(111) face of TiN with NH filling all positions of the missing next nitrogen layer, C atom (in C4H10AlO; bonded to H, O and 2 C) of the adsorbed product of the step N-H* + AlMe2(OiPr) → N-AlMe(OiPr)* + CH4, θ = 1.08 nm⁻²
functional: PBEsol ΔSCF on r²SCAN+rVV10 geometries
remark: not checked against measurements; an idealized termination; the product may have lower forms; the hole is probably overscreened in this small cell
core-level C 1s binding-energy shift (relative to C bonded to H, O and 2 C in gaseous AlMe2(OiPr), after adding the adsorbate-free surface's work function): -2.01 eV

Cl-covered 4H-SiC(11-20) (bare starting surface, 18.6 Cl nm⁻²), removal of one surface atom as CCl4(g), A = 1.07 nm² per surface cell
functional: r²SCAN+rVV10
remark: not checked against measurements; a rebuilt layer, which a real surface needn't reach; an upper bound
removal energy (at the easiest site found, with any ligands taken from the surface): 4.93 eV

polar orthorhombic (Pca21) ZrO2 with V on 6.25% of the cation sites and N on 3.12% of the anion sites, stress-free, one quasi-random Zr30V2O62N2 cell, uniform polarization reversal with the polar and spacer layers swapping roles
functional: LDA
remark: the same calculation in r2SCAN+rVV10 missed its lab check; real films switch at far lower fields
intrinsic coercive field from the path's steepest slope (forward): 8.5 MV/cm
intrinsic coercive field from the path's steepest slope (backward): 5.2 MV/cm

zinc-blende SiGe (space group F-43m), C on Si's site next to a vacancy of Si, an ordered alloy, charge -1, Cs symmetry, local vibrational mode: the 3rd highest of 3
functional: HSE06 at r²SCAN's lattice
remark: the ground state's spin is unsure; the cell may be too small
harmonic wavenumber (64-site cell, one k-point): 549 cm-1